First-principles data

[r2SCAN+rVV10] YTe2 (space group P4/nmm): highest phonon frequency ω_max = 172 cm-1, first moment of the normalized phonon density of states = 102 cm-1, Debye temperature from the mean lattice vibrational frequency = 195 K, widest gap in the phonon density of states = 0 cm-1, zero-point energy correction = 18.9 meV atom⁻¹, constant-volume specific heat capacity at 298 K = 0.213 kJ/(kg K)
[r2SCAN+U] RhFeZnO4 (space group Imma): rms displacement of Rh along the a axis at 298 K = 0.055 Å, u_rms(Rh) along b at 298 K = 0.052 Å, √⟨u_c²⟩ of Rh at 298 K = 0.057 Å, rms displacement of O along the a axis at 298 K = 0.071 Å, u_rms(O) along b at 298 K = 0.070 Å, √⟨u_c²⟩ of O at 298 K = 0.072 Å
[r²SCAN] Hf2Y2O7 pyrochlore: Y root mean square displacement (1D RMSD) at 298 K = 0.096 Å, Hf root mean square displacement (1D RMSD) at 298 K = 0.059 Å, O root mean square displacement (1D RMSD) at 298 K = 0.085 Å
[r2SCAN+rVV10] Sc2Rb3Cl9 (space group R-3c), for T = 300 K: phonon thermal conductivity (κ_ph) = 0.51 W/m·K, isotopically pure lattice thermal conductivity = 0.51 W/m·K, κ_L at 100 nm grain size = 0.48 W/m·K, phonon thermal diffusivity D_ph = 0.35 mm²/s, isochoric heat capacity Cv = 1.44 MJ/(m³ K), heat-capacity-weighted anharmonic phonon linewidth as a percentage of frequency = 7.4